Task: estimate the transition-state theory on ωB97M-V//r2SCAN+rVV10 result for the reaction SiCl2(g) + Cl* → SiCl3* (insertion in a surface bond) at a surface Si atom on Cl-covered Si(001)-2×1, strained by +1.5% in its plane (2.44 nm² cell) (remark: not checked against measurements).
Answer: log10[k(800 °C)/s⁻¹], starting from the adsorbed state 9.2